compound, space group, system, theory, remark, result, expt.
Hf8Tl3PbC4, Pmm2, -, DFT (r2SCAN), -, phonon-limited resistivity along the most conductive direction at 300 K 10.40 μΩ cm; maximum-to-minimum directional resistivity ratio 4.50; phonon-limited resistivity at 77 K from the Ziman formula (r2SCAN) 2.49 μΩ cm; r2SCAN phonon-limited TCR at 300 K 0.383 % per K; r2SCAN Drude scattering time τ at 300 K 25.1 fs; plasma energy ħω_p (r2SCAN) 3.59 eV, -
CdBeTe2, I-42d, (114) slab, r2SCAN+rVV10, -, surface energy σ 0.60 J m-2, -
gadolinium scandium oxide (GdScO3), Pnma, -, DFT (r2SCAN), -, theoretical density 6.64 g/cm3; E_compound − E_competing phases -6 meV per atom; E_coh 7.11 eV/atom, "density 6.638 g/cm³ (perovskite, from unit-cell volume)"
Cs2RbTa3O6(BO3)2, Amm2, -, DFT (r2SCAN), -, average volume per atom 13.7 Å^3/atom, -
CoNi2, Immm, -, OFR2, -, net magnetic moment μ 1.00 μB/atom, -
Ni9In7Se4, R-3m, -, r2SCAN+rVV10, the magnetic order is undecided, largest site-resolved magnetic moment 0.13 Bohr magnetons; magnetisation μ0M 0.03 T; magnitude of the spin polarisation P at the Fermi energy 13 %; energetic preference for ferromagnetism over the lowest-lying alternative ordering 1 meV per magnetic atom, -
LiAl5S8, P4332, -, DFT (r2SCAN), -, bulk elastic modulus 91 GPa, -
LiNiCr(PO4)2, Pc, -, r2SCAN+U, -, shear modulus 67 GPa; Young's modulus E 165 GPa, -
ordered SnTe0.5Se0.5, P21/m, "temperature: 900, bands: hse06, carriers: electrons, doping: 19", "AMSET without the carriers' screening of phonons (r2SCAN's bands fitted to HSE06's, with spin-orbit coupling)", -, polar optical phonon (POP) fraction of intrinsic electron scattering at 900 K 75 %; intrinsic electron–polar-phonon scattering rate at 900 K 101.6 per ps; Seebeck coefficient calculated with AMSET at 900 K and an electron concentration of 10¹⁹ cm⁻³ -469 uV/K, -
KRuH3, P63/mmc, -, DFT (r2SCAN), -, E_f -0.15 eV/atom, -
Th3P4-type Th3Sb4, -, -, G0W0 with spin-orbit coupling, -, computed band gap Eg 0.00 eV, -
zinc monoxide (ZnO), P63mc, temperature: 300, "Boltzmann equation in PET-MAD, on a structure that the potential relaxed and DFT didn't", -, "relative weight of the Wigner coherence term in κ_lat at 300 K (BTE with an ML interatomic potential) 0.23 %; fraction of the scattering of heat-carrying phonons arising from four-phonon (4ph) processes at 300 K in a Boltzmann transport calculation with a machine learning interatomic potential (MLIP) 14.7 %; κ-weighted median phonon MFP (MLIP, BTE, 300 K) 130.0 nm; phonon thermal conductivity along a at 300 K from the BTE with MLIP force constants 49.59 W/(m·K); b-axis lattice thermal conductivity at 300 K (machine-learned interatomic potential, phonon BTE) 49.59 W/(m·K); MLIP-based BTE lattice thermal conductivity along c at 300 K 63.23 W/(m·K)", "ZnO (wurtzite, P63mc): thermal conductivity 60 W/(m K) (in the basal plane), thermal conductivity 69 W/(m K) (along c)"
SnAs2, Pnnm, -, "a learned potential, on a structure that the potential relaxed and DFT didn't", -, "mean atomic volume of the structure optimised with a machine-learned potential and not with DFT 24.15 Å^3/atom; E_f (MLIP energy and geometry, not DFT-relaxed) 0.007 eV/atom; MLIP energy above competing phases (MLIP-relaxed structure, no DFT relaxation) 79 meV per atom", -
TaIrPtAu, I-4m2, -, DFT (r2SCAN), -, E_f -0.47 eV/atom, -
monoclinic diarsenic tritelluride, -, temperature: 300, Boltzmann equation in r2SCAN+rVV10, -, orientation-averaged phonon thermal conductivity at 300 K from r²SCAN Boltzmann transport calculations 1.26 W/(m·K); minimum principal component of κph(300 K) from the BTE at the r²SCAN level 0.56 W/(m·K); max/min LTC anisotropy at 300 K (DFT-r2SCAN + BTE) 3.97; average phonon broadening relative to mode frequency at 300 K from the BTE with the r2SCAN functional 2.86 %; wave-like tunneling fraction of the lattice thermal conductivity at 300 K from the Boltzmann transport equation with r2SCAN 10.84 %, "thermal conductivity 0.025 W/(cm K) (300 K, lattice part)"
Ba2Pb, C2/m, (100) surface, DFT (r2SCAN), -, IP 1.99 eV, -
Pb4AsP3, R-3, -, r2SCAN+rVV10, -, average volume per atom 31.9 Å^3/atom, -
AlSbO3, R-3, -, DFT (r2SCAN), -, shear modulus 27 GPa; Young's modulus E 65 GPa, -
ordered Zr0.5Ti0.5RuRhAl, P-4m2, "temperature: 300, mass of: Zr, mass: 47.9", "Boltzmann equation in r2SCAN, with Zr's mass set to 47.9", without scattering by electrons, "κL along b at 300 K (r2SCAN, phonon BTE, modified mass for one element) 22.67 W/(m·K); c-axis lattice thermal conductivity at 300 K from the Boltzmann transport equation in r2SCAN with the atomic mass of one element altered 21.91 W/(m·K)", -
Sc2TcCu, Pmma, -, DFT (r2SCAN), -, E_f -0.21 eV/atom, -
ZnSnO2, Pbca, (100) surface, DFT (r2SCAN), -, surface energy σ 0.07 J m-2, -
PbBi4Ta2O11Te, P2/c, -, "Meep, on r2SCAN with the gap of HSE06", -, wire-grid PER at 248 nm 53.7 dB; pass-axis transmittance of the wire grid at 248 nm 40 %, -
Hf2ZrO6, Imma, -, DFT (r2SCAN), -, net magnetic moment μ 0.00 μB/atom, -
ordered BeSe0.25S0.75, I-42m, -, hybrid DFT (HSE06), -, "computed smallest direct band-gap energy Eg,dir 3.85 eV; computed fundamental gap including spin–orbit effects 3.64 eV; theoretical density 2.93 g/cm3; E_compound − E_competing phases 10 meV per atom", -